reaction Ta(N(CH3)2)(NH)* → Ta(N(CH3)2)* + NH* on N-terminated ε-TaN(10-11) / harmonic transition-state theory on r2SCAN+rVV10//rev-vdW-DF2 (remark: the same calculation in rev-vdW-DF2 missed its lab check on barriers; the saddle has no imaginary mode on a rigid slab) / log10 of the forward rate coefficient in s⁻¹ at 200 °C: 4.1 / log10 of the forward rate coefficient in s⁻¹ at 300 °C: 5.8 / log10 of the forward rate coefficient in s⁻¹ at 400 °C: 7.0 / log10 of the reverse reaction rate per site in s⁻¹ at unit coverages and 300 °C: 7.5
MoOI3* → MoI3* + O* on Mo(110) / harmonic transition-state theory on RPBE//rev-vdW-DF2 (remark: further bonds break past the saddle) / log10 of the forward rate coefficient in s⁻¹ at 200 °C: 12.4 / log10 of the forward rate coefficient in s⁻¹ at 300 °C: 12.4 / log10 of the forward rate coefficient in s⁻¹ at 400 °C: 12.4
CH3NC(CH3)NCH2* → CH3NC(CH3)NCH* + H* on Ru(10-15) / harmonic transition-state theory on RPBE//rev-vdW-DF2 / log10 of the forward rate coefficient in s⁻¹ at 200 °C: 0.7 / log10 of the forward rate coefficient in s⁻¹ at 300 °C: 2.8 / log10 of the forward rate coefficient in s⁻¹ at 400 °C: 4.2 / log10 of the reverse reaction rate per site in s⁻¹ at unit coverages and 300 °C: 5.7 / base-10 logarithm of the reactive sticking coefficient at 300 °C: 0.0
surface reaction CH3N(a) → CH3(a) + N(a) on the Si termination of TiSi(210) (unit cell axes b < c < a) / harmonic transition-state theory on RPBE//rev-vdW-DF2 / log10 of the forward rate coefficient in s⁻¹ at 200 °C: -4.4 / log10 of the forward rate coefficient in s⁻¹ at 300 °C: -1.3 / log10 of the forward rate coefficient in s⁻¹ at 400 °C: 1.0 / log10 of the reverse reaction rate per site in s⁻¹ at unit coverages and 300 °C: 1.3
elementary step BH2N(C(CH3)(NCH3))(CH3)* → BH2* + Me-amd* on the (111) surface of copper, Me-amd: N,N'-dimethylacetamidinate / harmonic transition-state theory on r2SCAN+rVV10//rev-vdW-DF2 (remark: the same calculation in rev-vdW-DF2 missed its lab check on barriers) / log10 of the forward rate coefficient in s⁻¹ at 200 °C: 2.3 / log10 of the forward rate coefficient in s⁻¹ at 300 °C: 4.3 / log10 of the forward rate coefficient in s⁻¹ at 400 °C: 5.7 / log10 of the reverse reaction rate per site in s⁻¹ at unit coverages and 300 °C: 11.5 / base-10 logarithm of the reactive sticking coefficient at 300 °C: -0.3
scission of a ring bond in cyclo[C(CH3)(O)CHCHCHCH]*, yielding CH3C(O)CHCHCHCH*, on Rh(111) / harmonic transition-state theory on optB88-vdW//rev-vdW-DF2 (remark: the same calculation in rev-vdW-DF2 missed its lab check on barriers) / log10 of the forward rate coefficient in s⁻¹ at 200 °C: 6.6 / log10 of the forward rate coefficient in s⁻¹ at 300 °C: 7.8 / log10 of the forward rate coefficient in s⁻¹ at 400 °C: 8.7 / decadic logarithm of the backward rate coefficient in s⁻¹ at 300 °C: 3.9
the reaction Al(MeCp)I2* → AlI2* + (MeCp)* on Al/Sc-terminated Al3Sc(111) / harmonic transition-state theory on rev-vdW-DF2 (remark: this method missed its lab check on barriers) / log10 of the forward rate coefficient in s⁻¹ at 200 °C: 10.2 / log10 of the forward rate coefficient in s⁻¹ at 300 °C: 10.6 / log10 of the forward rate coefficient in s⁻¹ at 400 °C: 10.9 / log10 of the reverse reaction rate per site in s⁻¹ at unit coverages and 300 °C: 7.7 / base-10 logarithm of the reactive sticking coefficient at 300 °C: 0.0
reaction Ir(acac)(CO)2* + H* → Ir(CO)2* + Hacac* on Ir(111), Hacac: acetylacetone (enol), acac: acetylacetonate / harmonic transition-state theory on r2SCAN+rVV10//rev-vdW-DF2 (remark: the same calculation in rev-vdW-DF2 missed its lab check on barriers; the saddle is only one stage's, and another may be higher; DFT didn't follow the whole path; the saddle is mainly another motion than the bond's breaking) / log₁₀(k1/s⁻¹), forward step, per site with θ = 1 for each adsorbed reactant, T = 200 °C: -5.2 / log₁₀(k1/s⁻¹), forward step, per site with θ = 1 for each adsorbed reactant, T = 300 °C: -2.0 / log₁₀(k1/s⁻¹), forward step, per site with θ = 1 for each adsorbed reactant, T = 400 °C: 0.2 / log10 of the reverse reaction rate per site in s⁻¹ at unit coverages and 300 °C: 3.1